Calculated properties

Formula	Symmetry	Functional	Remark	E_f [eV per atom]
Cd3SeTe2	P63mc	r2SCAN	doubtful: it includes the strain energy of another functional's geometry	-0.60
PtRuGeSi	#99	PBEsol	-	-0.39
TaW2Mo	#15	r2SCAN	-	-0.08
ordered Ga0.5Al0.5P0.75Sb0.25	#6	BLYP	doubtful: it includes the strain energy of another functional's geometry	-0.51
IrInAs	#216	PET-MAD-S 1.6 (machine-learned potential)	-	-0.14
ordered InSe0.75S0.25	#156	r²SCAN+D3(BJ)	-	-0.69
ordered In0.5Ga0.5As0.5P0.5	#25	TPSS	-	-0.26
ordered In0.5Ga0.5P	#156	PBE	-	-0.28